| Crystal | Space group | Functional | Result |
|---|---|---|---|
| sodium iron oxide NaFe₂O₃ | P2₁/m, monoclinic | r²SCAN+U | theoretical E_gap 0.7 eV |
| Nd₂Ni₂Al intermetallic | Immm, orthorhombic | r2SCAN meta-GGA | C44 20.3 GPa; C55 29.1 GPa; C66 39.4 GPa |
| lithium strontium iridium hydride LiSrIrH₆ | F-43m, cubic | r2SCAN meta-GGA | CBM effective mass 0.53 mₑ |
| CsKMgCl4 | P21/m | r²SCAN+rVV10 | CBM effective mass 0.43 mₑ |
| HfNbMn₂ intermetallic | I4/mmm, tetragonal | r2SCAN meta-GGA | ε′(633 nm) 8.5; optical dielectric constant (imaginary part, 633 nm) 38 |
| sodium magnesium vanadium fluoride NaMg₂VF₈ | Cmmm, orthorhombic | r²SCAN+U | E_f -3.5 eV/atom |
| La6C3F2 | C2/m | r2SCAN meta-GGA | average QTAIM atomic volume of La 25.5 Å^3; average QTAIM atomic volume of C 18.9 Å^3; average QTAIM atomic volume of F 13.9 Å^3 |
| La4YSe5 | I4/m | r²SCAN+rVV10 | C_abs/V of a small sphere in water (400–700 nm) 38 μm²/μm³; C_abs/V of a small sphere in water (700–1350 nm) 16 μm²/μm³ |
| SrV(AsO₄)₂ | C2/m, monoclinic | r²SCAN+U | CBM effective mass 8.30 mₑ |
| Ge₂MoF₈ | P-1, triclinic | r²SCAN+U+rVV10 | Curie–Weiss θ 0.98 K |
| Ca₃In₃Al intermetallic | C2/m, monoclinic | r2SCAN meta-GGA | plasma frequency ωp 3.09 eV; √⟨v_F²⟩ 4.41 ×10⁵ m/s; interconnect figure of merit ρλ 24.4 ×10⁻¹⁶ Ω m²; smallest principal plasma frequency 2.12 eV; largest principal value of ωp 4.22 eV; resistivity–mean free path product along the best axis 14.1 ×10⁻¹⁶ Ω m² |
| potassium lead uranium chloride K₂PbUCl₈ | P2/m, monoclinic | r²SCAN+U | magnetic polarization J 0.056 T |